First-principles data

SevenNet-l3i5 (machine-learned potential) run on CdInAlO₄ in R3m, (0001) plane strained biaxially by -0.75% finished: volume per atom = 12.6 Å³ per atom